Be2TlF5 in P4_132, No. 213
functional: r2SCAN
calculated least direct gap: 6.46 eV

CaCO6S in C2/c, No. 15
functional: HSE06
calculated least direct gap: 7.17 eV